First-principles data

| formula | space group | system | theory | remark | distance from the Si atom to its nearest neighbour, Zn (charge -2) [Å] | displacement of the Si atom from the lattice site (charge -2) [Å] |
|---|---|---|---|---|---|---|
| ordered Mg0.5Zn0.5Se | #115 | Si_Se defect, alloy with ordered site occupancies | HSE | this charge state isn't settled | 2.30 | 0.09 |